Computed values

compound; space group; system; functional; remark; result; measured
PtPbBiO6; P312; -; HSE03; -; calculated band gap 0.00 eV; -
CdInGaSe2Te2; C2; -; AM05; doubtful: it includes the strain energy of another functional's geometry; ΔE_f -0.45 eV/atom; -
tetragonal WCs2O4; I-42m, no. 121; -; DFT-r2SCAN; -; calculated band gap 4.84 eV; -
rhombohedral ordered Sn0.4Si0.2Ge0.4; R3m, no. 160; pressure: 2 GPa; DFT-HSE06; -; volume per atom 26.1 Å³ per atom; -
orthorhombic MoWTaHf; Pmmm, no. 47; -; rSCAN; -; "D(E) averaged from about 0.2 eV below to about 0.2 eV above E_F 1.176 states/eV per atom; Fermi-surface average of v_F 5.227 10⁵ m/s"; -
Hf2C; P-31m; -; r2SCAN+SOC; -; D(E) averaged from about 0.2 eV below to about 0.2 eV above E_F 0.802 states/eV per atom; -
hexagonal ZnSe; -; -; PBE0; -; calculated band gap 3.10 eV; band gap = 2.83 eV (wurtzite)
rhombohedral ordered Mg0.2Cd0.8S0.6Te0.4; R3m, no. 160; at the lattice parameters of MgZn4S3Te2; DFT-PBEsol; without LO-TO splitting; highest Γ-point phonon frequency 385 1/cm; -